* V2Ru5P [Pbam, orthorhombic]: DFT (r2SCAN) electric field gradient Vzz at V -2.64 ×10²¹ V/m², V quadrupolar asymmetry parameter ηQ 0.69, absolute value of eQV_zz/h at the vanadium nucleus 3.32 MHz, V NQR frequency ν_NQR (highest line) 0.675 MHz, electric field gradient Vzz at P 3.62 ×10²¹ V/m², P quadrupolar asymmetry parameter ηQ 0.08
* Li2Cu2ZrSe4 [C2/m, monoclinic]: DFT (r2SCAN) V/N 19.4 Å^3/atom
* Cs2Pb2BrCl5 [Amm2]: r²SCAN+rVV10 effective mass of electrons 0.32 m0
* RbEuGeS4 [P21, monoclinic]: r²SCAN+rVV10 electric field gradient Vzz at Rb 2.64 ×10²¹ V/m², Rb quadrupolar asymmetry parameter ηQ 0.41, absolute value of eQV_zz/h at the rubidium nucleus 8.52 MHz, Rb NQR frequency ν_NQR (highest line) 4.38 MHz, electric field gradient Vzz at Ge -2.53 ×10²¹ V/m², Ge quadrupolar asymmetry parameter ηQ 0.65
* Ga2AsSe4 [P4/nnc, tetragonal]: r²SCAN+rVV10 normalized first moment of the occupied As 4p projected density of states about the VBM -3.38 eV, Se 4p PDOS per atom integrated over occupied states 4.4, normalized first moment of the occupied Se 4p projected density of states about the VBM -2.57 eV
* CaLa2Ni9 [R-3m, rhombohedral]: DFT (r2SCAN) La 5d PDOS per atom integrated over occupied states 2.7, occupied La 5d band center relative to the Fermi level -2.75 eV, La 4f PDOS per atom integrated over occupied states 0.3, occupied La 4f band center relative to the Fermi level -1.84 eV, Ni 3d PDOS per atom integrated over occupied states 8.9, occupied Ni 3d band center relative to the Fermi level -1.90 eV
* Ca3Sc2Si3O12 garnet: DFT (r2SCAN) B/G 1.77, speed of longitudinal sound waves 8.47 km/s, vt 4.81 km/s, vm 5.34 km/s, characteristic Debye temperature Θ 705 K, glass limit of κ_lat 2.0 W/m-K
* Mn(VO)2(PO4)2·4H2O [I4/m]: r²SCAN+U P 3p PDOS per atom integrated over occupied states 1.0, normalized first moment of the occupied P 3p projected density of states about the VBM -6.39 eV, O 2p PDOS per atom integrated over occupied states 5.0, normalized first moment of the occupied O 2p projected density of states about the VBM -4.33 eV
* BaMgIrSi [P4/nmm]: DFT (r2SCAN) mean Ba Bader volume 31.6 Å³, mean Mg Bader volume 36.3 Å³, mean Ir Bader volume 22.9 Å³, mean Si Bader volume 19.0 Å³
* K2TiPoS2 [Cmcm, orthorhombic]: r²SCAN+rVV10 electric field gradient Vzz at K -1.36 ×10²¹ V/m², K quadrupolar asymmetry parameter ηQ 0.82, absolute value of eQV_zz/h at the potassium nucleus 1.98 MHz, K NQR frequency ν_NQR (highest line) 1.10 MHz, electric field gradient Vzz at Ti 4.46 ×10²¹ V/m², Ti quadrupolar asymmetry parameter ηQ 0.33
* BaAg2Se2 [Pnma, orthorhombic]: r²SCAN+rVV10 Ag 4d PDOS per atom integrated over occupied states 9.8, normalized first moment of the occupied Ag 4d projected density of states about the VBM -4.03 eV, Ba 5p PDOS per atom integrated over occupied states 6.0, normalized first moment of the occupied Ba 5p projected density of states about the VBM -13.31 eV, Se 4p PDOS per atom integrated over occupied states 5.1, normalized first moment of the occupied Se 4p projected density of states about the VBM -2.71 eV
* Ba2LaPdO6 [Fm-3m, cubic]: DFT (r2SCAN) Ba 5p PDOS per atom integrated over occupied states 5.9, occupied Ba 5p band center relative to the Fermi level -11.14 eV, La 5d PDOS per atom integrated over occupied states 1.5, occupied La 5d band center relative to the Fermi level -2.48 eV, La 4f PDOS per atom integrated over occupied states 0.3, occupied La 4f band center relative to the Fermi level -1.39 eV
* Li2HfZrO2N2 [P4/mmm]: DFT (r2SCAN) ΔEf -2.32 eV per atom
* Sc3PtAl3Sn2 [P-62m, hexagonal]: DFT (r2SCAN) G 56.1 GPa, E 141 GPa, Poisson's ratio 0.26, calculated density 6.11 g/cm^3, bulk modulus B 95.4 GPa, universal anisotropic index 0.31
* InTaO3 [C2/m, monoclinic]: r²SCAN shifted to the HSE06 gap n∞ 2.32, high-frequency relative permittivity 5.36, refractive index at a wavelength of 589 nm 2.51, birefringence in the long-wavelength limit 0.193, optical anisotropy Δn (589 nm) 0.330, direct absorption onset at α = 1 μm⁻¹ 2.63 eV
* MgInTiS4 [Imma, orthorhombic]: DFT (r2SCAN) Mg–S nearest-neighbor distance 2.44 Å, Ti–S nearest-neighbor distance 2.51 Å, In–S nearest-neighbor distance 2.60 Å
* BaPtAsO6 [P312, trigonal]: DFT (r2SCAN) As 4p PDOS per atom integrated over occupied states 1.1, occupied As 4p band center relative to the Fermi level -5.84 eV, O 2p PDOS per atom integrated over occupied states 4.9, occupied O 2p band center relative to the Fermi level -3.32 eV
* Hf3V2Ga3 [P63/mcm]: DFT (r2SCAN) DOS(EF) (with SOC) 0.34 per eV per atom
* Y2W2O9 [P-1, triclinic]: DFT (r2SCAN) electron density-of-states effective mass 5.8 m0, effective DOS Nc (T = 300 K) 3.5e+20 per cm³, energy separation between the two lowest conduction bands 0.27 eV, hole effective mass 6.6 m0, hole density-of-states effective mass 9.4 m0, effective density of states for holes at T = 300 K 7.2e+20 per cm³
* Y4Pd15In [P4/mmm, tetragonal]: DFT (r2SCAN) mean atoms-in-molecules (AIM) charge on Y 1.74 e, mean atoms-in-molecules (AIM) charge on Pd -0.52 e, mean atoms-in-molecules (AIM) charge on In 0.83 e
* C13H11BrF3NO4 [P-1, triclinic]: r²SCAN+rVV10 C 2p PDOS per atom integrated over occupied states 2.5, normalized first moment of the occupied C 2p projected density of states about the VBM -5.01 eV, H 1s PDOS per atom integrated over occupied states 0.7, normalized first moment of the occupied H 1s projected density of states about the VBM -5.09 eV, O 2p PDOS per atom integrated over occupied states 4.5, normalized first moment of the occupied O 2p projected density of states about the VBM -3.89 eV
* LaCo4Ga [P6/mmm]: DFT (r2SCAN) mean La Bader volume 20.1 Å³, mean Co Bader volume 13.8 Å³, mean Ga Bader volume 16.3 Å³
* EuIr2P2 [P3221, trigonal]: r²SCAN shifted to the HSE06 gap n∞ 5.46, high-frequency relative permittivity 29.8, refractive index at a wavelength of 589 nm 4.16, birefringence in the long-wavelength limit 0.442, optical anisotropy Δn (589 nm) 0.487, direct absorption onset at α = 1 μm⁻¹ 0.70 eV
* Rb3Y3TiS8 [R-3m]: r²SCAN+rVV10 electric field gradient Vzz at Rb -7.62 ×10²¹ V/m², Rb quadrupolar asymmetry parameter ηQ 0.24, absolute value of eQV_zz/h at the rubidium nucleus 24.6 MHz, Rb NQR frequency ν_NQR (highest line) 12.4 MHz, electric field gradient Vzz at Y 3.59 ×10²¹ V/m², Y quadrupolar asymmetry parameter ηQ 0.19
* KSr2RuO5 [Immm]: DFT (r2SCAN) magnetization M 0.00 μB/atom
* Fe4RhPd [F-43m, cubic]: DFT (r2SCAN) Fe-3d N(EF) per eV per Fe atom 0.44, Rh-4d N(EF) per eV per Rh atom 0.43, Pd-4d N(EF) per eV per Pd atom 0.19
* NaCmMo2O8 [I-4, tetragonal]: DFT (r2SCAN) mean atoms-in-molecules (AIM) charge on Na 0.90 e, mean net Bader charge per curium atom 2.27 e, mean atoms-in-molecules (AIM) charge on Mo 2.76 e, mean atoms-in-molecules (AIM) charge on O -1.09 e
* CaMg5Cl12 [C2/m]: r²SCAN+rVV10 hole effective mass mh* normal to the (001) plane 0.67 m0, hole effective mass along [100] 4.9 m0, effective hole mass parallel to b 4.9 m0
* LiPdCd2 [Fm-3m, cubic]: DFT (r2SCAN) mean atoms-in-molecules (AIM) charge on Li 0.86 e, mean atoms-in-molecules (AIM) charge on Pd -0.79 e, mean atoms-in-molecules (AIM) charge on Cd -0.03 e
* K3CaZn2F9 [P-3m1, trigonal]: hybrid DFT (HSE06) calculated direct gap Eg^dir 7.22 eV, bandgap calculated with spin–orbit coupling (SOC) 7.22 eV
* Cs2YPuSe4 [P2/m, monoclinic]: r²SCAN+rVV10 effective density of states for holes at T = 300 K 1.4e+19 per cm³, energy offset ΔE to the next same-spin valence band 0.19 eV, splitting between the highest spin-up and highest spin-down valence states 1.22 eV
* BaMnV2O8 [P-3, trigonal]: r²SCAN+U G 37.0 GPa, E 85.0 GPa, Poisson's ratio 0.15, calculated density 4.16 g/cm^3, bulk modulus B 39.0 GPa, universal anisotropic index 0.63